First-principles data

According to PBEsol, tetragonal CsPbBrCl<sub>2</sub> (P4/mmm) has a volume per atom of 37 Å³/atom.
According to PBE, the (0001) delta-Al<sub>3</sub>Ni<sub>2</sub> surface (14.7 Å thick film) has a vacuum work function of 4.3 eV.
Experimentally, SiC (phase not stated) has a formation enthalpy of -15 kcal/mol (298 K). According to PBEsol, hexagonal carborundum (P6<sub>3</sub>/mmc) (remark: doubtful: it includes the strain energy of another functional's geometry) has a ΔE<sub>f</sub> of 0.4 eV atom⁻¹.
According to PET-OMat-S (machine-learned potential), a neutral missing zinc atom (site 1 of 3) in trigonal MgCd<sub>2</sub>Zn<sub>3</sub>O<sub>6</sub> (P3m1) (36-atom simulation cell, with respect to the elemental phases) has an energy of formation of 5.2 eV.
According to PBE, a (0001)-oriented slab of elemental potassium (thickness of about 8 Å, with substitution of the outermost K by Na) has a near-Fermi-level density of states (DOS, window half-width ≈ 0.2 eV) of 0.811 states/eV per atom.
According to PBEsol, Pb5Se3Te2 (C2/m) has a calculated largest E<sub>g</sub> near the Fermi energy of 0.354 eV and a calculated energy separation between the highest filled and lowest empty states of 0.354 eV.
According to rSCAN, cubic Li<sub>4</sub>ZnCd<sub>3</sub>As<sub>4</sub> (P-43m) (remark: doubtful: it includes the strain energy of another functional's geometry) has a ΔE<sub>f</sub> of -0.6 eV atom⁻¹.
At the LDA level, FeGaF5 (C2/m) shows a total magnetic moment per atom of 0.6 μ_B/atom.
At the PBEsol level, a 2D sheet of rhombohedral InGaS<sub>2</sub> (R3m) (3 monolayers) (remark: doubtful) shows a VBM depth below vacuum of 6.2 eV.
At the PBEsol level, a neutral missing germanium atom in a sheet of SnGeC<sub>2</sub> (periodic cell with 32 atoms) shows a thickness excluding van der Waals radii of 0.000 angstrom, an average outward relaxation of the first-neighbor shell around the defect of 0.011 angstrom and a maximum host-atom displacement of 0.285 angstrom.
According to PBEsol, orthorhombic tungstia (Cmcm) (remark: doubtful) has a mean nearest-neighbour distance of 1.807 angstrom.
Measurements on MgAl (phase not stated) find a band gap of 0 eV (metallic, no gap). According to revPBE, MgAl (R-3m) has a calculated bandgap of 0.0 eV.